| Compound | Symmetry | Case | Method | Remark | Result |
|---|---|---|---|---|---|
| RhZn2Ga | #11 | +0.5% biaxial strain parallel to (001) | r²SCAN | - | a-axis lattice constant 5.223 angstrom; b lattice parameter 4.154 angstrom; cell parameter along the c axis 5.291 angstrom; crystallographic density Dx 8.919 g/cm³; nearest-neighbor distance averaged over all atoms 2.503 angstrom; shortest Zn nearest-neighbour distance 2.430 angstrom |
| Co4P4Se3S | R3 | +3% biaxial strain in the (11-20) plane, other dimensions held | PBEsol | - | strain energy 28.55 meV/atom; avg. in-plane stress (+ = tension) 10.48 GPa |
| V6CrOsRu4 | Immm | - | r²SCAN | - | theoretical band gap 0.00 eV |
| Mg6Rh4ZnCdSi4 | Cm | - | SG4 | - | density of states within about 0.4 eV of the Fermi energy 0.242 states/eV per atom |
| NbTi4N5 | #139 | - | SevenNet-0 (machine-learned potential) | - | single-crystal elastic constant C44 68.62 GPa; ν_VRH 0.321; isotropic aggregate VP 8.752 km/s; transverse wave speed cT in a polycrystalline solid 4.496 km/s; Debye temperature derived from elastic moduli 697.3 K |
| Ti5Co2 | C2/c | +2% uniaxial strain along [010] | HSE06 | doubtful: the average over energy may be far from the value at the Fermi level itself, and can even change the other way | density of states within about 0.4 eV of the Fermi energy 0.423 states/eV per atom |
| NbO2 | #225 | - | LDA | - | density of states within about 0.2 eV of the Fermi energy 1.174 states/eV per atom; ⟨vF⟩ 1.889 10⁵ m/s |
| Sn2Ge11Si | #160 | - | PET-MAD-S 1.6 (machine-learned potential) | - | mean atomic volume 24.4 Å3/atom |